Computed values

Q: What does r²SCAN give for CaLa15Y4 (space group P4/mmm, no. 123)?
A: The net spin moment is 0.0 μ_B/atom.